First-principles data

When Ni2RaF6 (P-31m, no. 162) is calculated with r²SCAN+U, the calculated Eg^dir is 5.30 eV and the calculated electronic band gap Eg with SOC included is 5.26 eV.